Simulation summary

Formula; System; Theory; Remark; E(q = -5, Req of q = -6) − E(q = -5, Req of q = -5) [eV]; Mean number of phonons emitted (Huang–Rhys factor) on relaxing in charge state -5 from the charge -6 geometry; Effective vibrational energy ħΩ of the charge -5 state along the -5/-6 configuration coordinate [meV]; Effective vibrational energy ħΩ of the charge -6 state along the -5/-6 configuration coordinate [meV]
baddeleyite-type hafnium(IV) oxide; Ir incorporated on the Hf sublattice, total magnetic moment 0 μB for q = -5 and 1 μB for q = -6, metastable configuration at q = -5; HISS; "the same atoms are lower as another defect; an unsure charge correction; such values missed their lab check"; 1.48; 50; 26; 21